| Formula | Symmetry | Case | Functional | Remark | Result |
|---|---|---|---|---|---|
| MgCa3O4 | #65 | vacant O site, site multiplicity 4, Wyckoff letter h, frac. coords 0.26 0 0.5 | r²SCAN with HSE06 band edges | further charges may be stable | number of unpaired electrons in the +2 charge state 0.00; number of unpaired electrons in the +1 charge state 1; number of unpaired electrons in the 0 charge state 0.00 |
| WCoB | Pnma | (001) surface, ending in Co over B | DFT (r2SCAN) | - | average surface stress (f_xx + f_yy)/2 (positive in tension) 3.7 N/m |
| Ca2CoSi2O7 | P-421m | (110) surface, ending in Ca over 2 O, from the bulk band edges | hybrid DFT (HSE06) | - | ionization potential 5.64 eV |
| La4MnOSe6 | P63mc | neutral La vacancy, site 2b at 1/3 2/3 0, La-rich | DFT (r2SCAN) | - | ΔE_f 7.53 eV |